Crystal, Symmetry, System, Method, Result
Al2CaSi2O8, P-3c1, at T = 600 K, r2SCAN meta-GGA, lattice contribution to the thermal conductivity parallel to a 5.5 W m⁻¹ K⁻¹; b-direction phonon thermal conductivity kph 5.5 W m⁻¹ K⁻¹; lattice thermal conductivity along [001] 3.4 W m⁻¹ K⁻¹
GdSr2SbO6, P2_1/c, at T = 600 K, r2SCAN meta-GGA, lattice contribution to the thermal conductivity parallel to a 1.8 W m⁻¹ K⁻¹; b-direction phonon thermal conductivity kph 1.8 W m⁻¹ K⁻¹; lattice thermal conductivity along [001] 1.7 W m⁻¹ K⁻¹
Ir2Ba3O9, R-3c, at T = 300 K, r2SCAN meta-GGA, lattice contribution to the thermal conductivity parallel to a 2.1 W m⁻¹ K⁻¹; b-direction phonon thermal conductivity kph 2.1 W m⁻¹ K⁻¹; lattice thermal conductivity along [001] 1.9 W m⁻¹ K⁻¹
CoZnSr2O2Se2, P3m1, at T = 600 K, r2SCAN meta-GGA, lattice contribution to the thermal conductivity parallel to a 3.1 W m⁻¹ K⁻¹; b-direction phonon thermal conductivity kph 3.1 W m⁻¹ K⁻¹; lattice thermal conductivity along [001] 1.5 W m⁻¹ K⁻¹
β-Ga2O3, -, at T = 600 K, r2SCAN meta-GGA, κph 8.0 W m⁻¹ K⁻¹; κ_lat without phonon-isotope scattering 8.1 W m⁻¹ K⁻¹; polycrystalline lattice thermal conductivity (100 nm grain size) 5.7 W m⁻¹ K⁻¹; phonon thermal diffusivity 2.2 mm²/s; volumetric specific heat at constant volume 3.61 MJ/(m³ K); heat-capacity-weighted anharmonic linewidth (% of frequency) 3.0
RuLaSr2O6, P2_1/c, at T = 300 K, r2SCAN meta-GGA, κph 2.1 W m⁻¹ K⁻¹; κ_lat without phonon-isotope scattering 2.1 W m⁻¹ K⁻¹; polycrystalline lattice thermal conductivity (100 nm grain size) 1.7 W m⁻¹ K⁻¹; phonon thermal diffusivity 0.90 mm²/s; volumetric specific heat at constant volume 2.35 MJ/(m³ K); heat-capacity-weighted anharmonic linewidth (% of frequency) 3.7
CuTb3SiS7, P6_3, at T = 300 K, r2SCAN meta-GGA, lattice contribution to the thermal conductivity parallel to a 2.0 W m⁻¹ K⁻¹; b-direction phonon thermal conductivity kph 2.0 W m⁻¹ K⁻¹; lattice thermal conductivity along [001] 2.6 W m⁻¹ K⁻¹
MnSrPF, P4/nmm, at T = 300 K, r2SCAN meta-GGA, lattice contribution to the thermal conductivity parallel to a 10 W m⁻¹ K⁻¹; b-direction phonon thermal conductivity kph 10 W m⁻¹ K⁻¹; lattice thermal conductivity along [001] 5.2 W m⁻¹ K⁻¹